According to PBE0-D4//rev-vdW-DF2, gaseous Ga2(NHtBu)2Cl4 in the saturated vapor over solid Ga2(NHtBu)2Cl4 (molecular crystal, space group P21/c, 2 formula units per primitive cell) (remark: the same calculation in rev-vdW-DF2 missed its lab check on differences between like compounds; melting and decomposition are ignored; this method overstates metal-organics' vapor pressures, on average over tenfold; a very soft mode may overstate the entropy and pressure) has a mole fraction (at the temperature where the vapor pressure is 1 Torr) of 1. According to scalar-relativistic r2SCAN, a pair of neutral C and Se atoms in vacuum (ΔE = E_pair − ΣE_atom, lowest electronic state identified) (remark: not checked against measurements) has an interaction energy (0.4 Å apart) of 843.3 eV, an interaction energy (0.45 Å apart) of 602.6 eV, an interaction energy (0.5 Å apart) of 440.3 eV, an interaction energy (0.6 Å apart) of 250.2 eV, an interaction energy (0.7 Å apart) of 152.0 eV and an interaction energy (0.8 Å apart) of 94.29 eV. At the PBEsol on r2SCAN geometries level, borosilicate glass with 4 B per 15 Si and one extra Ru atom (q = 0 e, averaged over the simulation cells) (remark: not checked against measurements; the glass is a bond-switching model) shows a barrier to migrate 10 Å from its lowest site of 1.26 eV. According to HSE06 ΔSCF on r2SCAN geometries, an Al dopant on a Ga site adjacent to a Sn dopant on an In site in InGaZnO4 [P2/m, no. 10] (Ga and Zn ordered in rows, charge +1, on the In site with 6 O at 2.17 to 2.23 Å, atom: O with 1 Al at 1.94 Å, 1 Sn at 2.13 Å and 2 In at 2.27 Å, 1.9 Å from the defect) (remark: such values missed their lab check) has a core-level O 1s binding-energy shift (relative to the same site in the perfect crystal) of 0.56 eV and a core-level O 1s binding-energy shift (relative to the mean over O's sites in the perfect crystal) of 0.46 eV. According to scalar-relativistic r2SCAN, a pair of neutral C and Na atoms in vacuum (stationary C atom bombarded by Na at the stated lab energy, classical treatment, repulsive wall only, lowest state found) (remark: not checked against measurements) has a nuclear stopping cross section (at 291 eV) of 200 eV Å², a nuclear stopping cross section (at 874 eV) of 305 eV Å², a nuclear stopping cross section (at 2914 eV) of 412 eV Å² and a nuclear stopping cross section (at 8742 eV) of 416 eV Å². According to r2SCAN+rVV10//rev-vdW-DF2, atomic Cu adsorbed on Al-terminated θ-CuAl2(001) precovered with 15.7 Al per nm² (1.46 nm² of surface per periodic cell) (remark: the same calculation in rev-vdW-DF2 missed its lab check on clean surfaces; the surface itself rearranges; an adsorbed state may be short-lived) has a formation energy (against Cu(s)) of -0.29 eV and a change in adsorption energy from the clean surface (positive if weaker) of -0.68 eV. According to RPBE//r2SCAN+rVV10, the etch step (*O)2SiF2 + SF4(g) → (*O)SiF3 + *OSF3 (SF4 breaking the Si-O back bond) on α-quartz SiO2(0001) surface with 9.7 geminal OH groups per nm² (computational cell spanning 1.44 nm² in the surface plane) (remark: r2SCAN+rVV10 missed its lab check on barriers) has an activation barrier (from the adsorbed state) of 3.19 eV, a transition-state energy (relative to the separated reactants) of 3.10 eV and a reverse barrier of 0.30 eV. At the transition-state theory on ωB97M-V//PBE0-D3(BJ) level, the gas-phase reaction ZrCp2(NMe2)2 → ZrCp2H(NMe2) + MeN=CH2 (remark: not checked against measurements) shows a log10 of the high-pressure rate constant in s⁻¹ (200 °C) of -9.3, a log10 of the high-pressure rate constant in s⁻¹ (300 °C) of -5.4 and a log10 of the high-pressure rate constant in s⁻¹ (400 °C) of -2.7. At the LAK on r2SCAN geometries level, an O atom (bonded to 3 Ga at 1.82 to 2.03 Å) in a-In–Ga–Zn–O with cation ratio In:Ga:Zn = 1:3:2 (no defects, quench #7) (remark: such values missed their lab check; a learned potential made the glass) shows a quadrupole coupling C_Q of ¹⁷O of 5.16 MHz. At the DFT (PBEsol) level, rock-salt AlN co-doped with 6.25 at.% Zn and 2.08 at.% W (cation basis) (no applied stress, one SQS realization with cell contents Al44Zn3WN48) (remark: the same calculation in r2SCAN+rVV10 missed its lab check) shows an energy relative to the wurtzite phase of 221.9 meV per formula unit. At the rev-vdW-DF2//r2SCAN+rVV10 level, the etch step *MoF4 + *F → MoF5(g) (the Mo is an adatom, and takes F from the terrace) on Mo(110) with 0.9 F per nm² on its terrace (1.12 nm² cell) (remark: not checked against measurements; the open-shell product is less sure) shows an overall barrier (largest rise from any state to a later one, desorption included) of 4.65 eV. At the CCSD(T)//ωB97X-D3(BJ) level, the gas-phase ion-pair formation e⁻ + (CF3)2C=CH2 → (CF3)2CCH⁺ + H⁻ + e⁻ (parent molecule: hexafluoroisobutene) (remark: not checked against measurements) shows a thermochemical threshold energy at 0 K of 13.89 eV.